Computed values

| Crystal | Symmetry | Method | Momentum relaxation time of holes [fs] | Hole mobility along c, where the crystal is tetragonal, trigonal or hexagonal [cm²/(V s)] | Hole mobility from full matrix elements, along the best axis [cm²/(V s)] | Size of the Seebeck coefficient with 10¹⁸ holes per cm³, by that model [μV/K] | Holes' density-of-states mass on HSE06's bands [mₑ] | Electron mobility in the basal plane, where the crystal is tetragonal, trigonal or hexagonal [cm²/(V s)] |
|---|---|---|---|---|---|---|---|---|
| trigonal Sm2O2S | P-3m1 | PBEsol, with HSE06's band energies | 9 | 5 | 18 | 560 | 2.63 | 52 |